HSE06 run on NaBi₂TaO₆ (R3), R3 ordered phase, 46% dissimilar pairs finished: volume = 15 Å³ per atom
LDA run on MgY (Pm-3m), on the lattice of MgLa finished: elastic constant C44 = 32.24 GPa, longitudinal speed of sound in a polycrystal = 4.011 km/s, transverse speed of sound in a polycrystal = 2.285 km/s, elastic Debye temperature = 246.8 K [expt.: unstrained MgY (Pm-3m): C44 39 GPa]
PBEsol+DMFT run on TiAg₂Al (Fm3̄m) finished: largest lasting moment of a d shell in the paramagnet = 0.289 μB, largest instantaneous moment of a d shell = 1.715 μB, mass enhancement of the quasiparticles = 1.264
HSE06 run on chalcopyrite AgGaS2 (I-42d), -1.6% biaxial strain in the (100) plane finished: lattice constant c = 10.28 Å, density = 4.680 g/cm³, mean distance to the nearest neighbour = 2.350 Å, shortest distance from Ag to its first shell of neighbours = 2.556 Å, longest distance from Ag to its first shell of neighbours = 2.564 Å, strain normal to the (100) plane = 2.046 % [expt.: unstrained AgGaS2 (I-42d): c = 10.28 Å, density 4.58 g/cm³]
PBEsol run on Pb₅MgSe₆ (C2/m) (remark: doubtful) finished: mean electron mass = 0.17 electron masses
PBEsol run on La₂MnCo₃P₄ (P4̄m2), with the lattice vectors of La₂MnIr₃P₄ finished: elastic constant C13 = 48.62 GPa, elastic constant C33 = 158.8 GPa, elastic constant C44 = 78.22 GPa, largest spin moment on one atom = 2.992 μB, Poisson's ratio (Hill average) = 0.212, longitudinal speed of sound in a polycrystal = 5.081 km/s
r2SCAN+rVV10 run on C₁₆Cl₈N₂ (P1̄) (remark: doubtful: it includes the strain energy of another functional's geometry) finished: energy of formation = 0.1 eV per atom
PBEsol+DMFT run on Ti₄CrS₄ (I4/m), with the lattice vectors of V₄CrS₄ finished: largest lasting moment of a d shell in the paramagnet = 0.131 μB, largest instantaneous moment of a d shell = 1.688 μB, mass enhancement of the quasiparticles = 1.159
HSE06+D3 run on β-PbO (Pbcm), +1.6% uniaxial strain along [001], other dimensions held finished: mean distance to the nearest neighbour = 2.215 Å, shortest distance from Pb to its first shell of neighbours = 2.215 Å, longest distance from Pb to its first shell of neighbours = 2.492 Å
r2SCAN+SOC run on ZrNbMo₂Cr₄C₄ (I4mm), at p = 7.5 GPa finished: density of states within about 0.4 eV of the Fermi level = 0.582 states/eV per atom
MS-PBEl run on CoPd₅ (R32), at p = 6 GPa finished: density of states within about 0.2 eV of the Fermi level = 1.208 states/eV per atom, spin polarisation near the Fermi level = -71.74 %, largest spin moment on one atom = 2.318 μB
MACE-MPA-0 (machine-learned potential) run on Mn₂FeGa (P4/mmm) finished: bulk modulus = 133 GPa
PET-OMAD-S (machine-learned potential) run on NbRu₄Al₃ (P4/mmm) finished: elastic constant C44 = 108.4 GPa, Poisson's ratio (Hill average) = 0.290, longitudinal speed of sound in a polycrystal = 6.348 km/s, transverse speed of sound in a polycrystal = 3.453 km/s, elastic Debye temperature = 478.9 K
SevenNet-0 (machine-learned potential) run on NaYSSe (R3m) finished: volume = 25 Å³ per atom
r²SCAN run on tetragonal scheelite BiVO4 (I41/a) finished: hole mass (harmonic mean over directions) = 1.173 m_e
rev-vdW-DF2 run on LiH₃NI (P2₁) finished: energy of formation = -0.8 eV per atom
HSE06 run on Co₃Cu₇ (Cm) finished: net moment = 0.6 μB per atom
PBEsol+U+D4 run on Zn2TeSe (P-4m2) finished: calculated band gap = 1.2 eV [expt.: ZnSe0.5Te0.5 (alloy, F-43m): band gap 2.12 eV]
r²SCAN run on Bi₂AsS₂ (C2/m) finished: volume = 27 Å³ per atom
PBEsol run on B2 WMo, -1% isotropic strain within the (001) plane finished: lowest optical phonon at the zone centre (negative if imaginary) = 193.2 cm⁻¹
PET-OMAD-S (machine-learned potential) run on La₃Pd₄Ga₄ (Immm) (remark: doubtful: it relaxed to a cell whose proportions differ from the given one's by over 8%) finished: lowest optical phonon at the zone centre (negative if imaginary) = 37.09 cm⁻¹
r²SCAN run on TiSiO₄ (I4₁/a) finished: lattice constant a = 4.569 Å, lattice constant c = 10.20 Å, density = 4.365 g/cm³, mean distance to the nearest neighbour = 1.709 Å, shortest distance from Si to its first shell of neighbours = 1.653 Å, longest distance from Si to its first shell of neighbours = 1.653 Å
PET-OMat-S (machine-learned potential) run on Sb₂Se₅ (C2/m) (remark: doubtful: it includes the strain energy of another functional's geometry) finished: energy of formation = -0.1 eV per atom
HSE06+D3 run on RuO₄ (C2/c), at p = 1 GPa finished: mean electron mass = 2.23 electron masses